First-principles data

According to HSE06, SmEr$_{3}$S$_{6}$ in P2$_{1}$/m, No. 11 has an electronic dielectric constant of 6.06, a n of 2.46, a birefringence of 0.040, a R (below E$_{g}$) of 0.178 and an electronic contribution to the polarizability of 34.3 Å³ per formula unit.
At the r2SCAN and r2SCAN+rVV10 level, K$_{8}$SnSb$_{4}$ in Fd$\bar{3}$m, No. 227 shows an electronic dielectric constant of 6.12, an ε$_{0}$ − ε$_{∞}$ of 2.71, a n of 2.47, a birefringence of 0.000, a R (below E$_{g}$) of 0.180 and an electronic contribution to the polarizability of 80.3 Å³ per formula unit.
At the HSE06 level, Mg2ZnP2 in P3m1 shows an electronic dielectric constant of 9.07, a n of 3.01, a birefringence of 0.083, a R (below E$_{g}$) of 0.251 and an electronic contribution to the polarizability of 15.9 Å³ per formula unit.
At the HSE06 level, RhSi3P3 in P21 shows an electronic dielectric constant of 13.9, a n of 3.73, a birefringence of 0.085, a R (below E$_{g}$) of 0.333 and an electronic contribution to the polarizability of 22.5 Å³ per formula unit.
At the HSE06 level, C3A in I4/mmm, No. 139 shows an electronic dielectric constant of 3.24, a n of 1.80, a birefringence of 0.020, a R (below E$_{g}$) of 0.082 and an electronic contribution to the polarizability of 12.9 Å³ per formula unit. Measurements on Ca3Al2O6 (cubic, Pa-3) find a refractive index of 1.71 (at 589 nm, light microscopy).
According to HSE06, Ca2Pd3O8 in R-3m has an electronic dielectric constant of 5.70, a n of 2.39, a birefringence of 0.656, a R (below E$_{g}$) of 0.168 and an electronic contribution to the polarizability of 24.4 Å³ per formula unit.
According to HSE06, La$_{2}$Mo$_{2}$O$_{7}$ in Pnnm, No. 58 has an electronic dielectric constant of 5.99, a n of 2.45, a birefringence of 0.360, a R (below E$_{g}$) of 0.176 and an electronic contribution to the polarizability of 22.0 Å³ per formula unit.
At the HSE06 level, Ca3Cu2Zn2P4 in P-3m1 shows an electronic dielectric constant of 9.48, a n of 3.08, a birefringence of 0.182, a R (below E$_{g}$) of 0.260 and an electronic contribution to the polarizability of 36.1 Å³ per formula unit.
According to r2SCAN, Ti$_{2}$Fe$_{3}$As$_{2}$ in R3m, No. 160 has an electronic dielectric constant of 27.3, an ε$_{0}$ − ε$_{∞}$ of 28.4, a n of 5.22, a birefringence of 0.135, a R (below E$_{g}$) of 0.461 and an electronic contribution to the polarizability of 19.3 Å³ per formula unit.
At the HSE06 level, Ca3InN3 in Cmcm shows an electronic dielectric constant of 6.21, a n of 2.49, a birefringence of 0.514, a R (below E$_{g}$) of 0.183 and an electronic contribution to the polarizability of 18.1 Å³ per formula unit.
According to HSE06, Cs$_{2}$AgNbS$_{4}$ in Fddd, No. 70 has an electronic dielectric constant of 3.82, a n of 1.96, a birefringence of 0.252, a R (below E$_{g}$) of 0.104 and an electronic contribution to the polarizability of 29.4 Å³ per formula unit.
According to r2SCAN and r2SCAN+rVV10, BaSr$_{2}$Te$_{3}$ in P$\bar{3}$m1, No. 164 has an electronic dielectric constant of 5.40, an ε$_{0}$ − ε$_{∞}$ of 5.15, a n of 2.32, a birefringence of 0.004, a R (below E$_{g}$) of 0.159 and an electronic contribution to the polarizability of 33.2 Å³ per formula unit.
At the r2SCAN level, BaZn$_{2}$(PO$_{4}$)$_{2}$ in P2$_{1}$/c, No. 14 shows an electronic dielectric constant of 2.64, an ε$_{0}$ − ε$_{∞}$ of 4.38, a n of 1.62, a birefringence of 0.018, a R (below E$_{g}$) of 0.057 and an electronic contribution to the polarizability of 16.2 Å³ per formula unit.
At the HSE06 level, AgCuCr2O4 in P-6m2 shows an electronic dielectric constant of 5.73, a n of 2.39, a birefringence of 0.193, a R (below E$_{g}$) of 0.169 and an electronic contribution to the polarizability of 13.4 Å³ per formula unit.
According to r2SCAN, Sr$_{2}$(Se$_{2}$O$_{5}$)(SeO$_{3}$) in P$\bar{1}$, No. 2 has an electronic dielectric constant of 2.99, an ε$_{0}$ − ε$_{∞}$ of 5.14, a n of 1.73, a birefringence of 0.165, a R (below E$_{g}$) of 0.071 and an electronic contribution to the polarizability of 21.0 Å³ per formula unit.
At the HSE06 level, MgMnTi$_{2}$O$_{6}$ in R3, No. 146 shows an electronic dielectric constant of 4.62, a n of 2.15, a birefringence of 0.206, a R (below E$_{g}$) of 0.133 and an electronic contribution to the polarizability of 13.8 Å³ per formula unit.